| Formula | Case | Functional | Remark | Log10 of the zero-point-corrected reverse rate per second (at 125 °C) | Log10 of the zero-point-corrected reverse rate per second (at 400 °C) |
|---|---|---|---|---|---|
| an O vacancy near the interface of SiO2 on Si(001) | 0.0 Å into the Si from interface 1, total charge 0, reaction: Si-Si + H2 → Si-H + H-Si | RPBE + transition-state theory with a kT/h prefactor | one path at one site in one model; the products have a lower arrangement; not checked against measurements | -3.6 | 3.4 |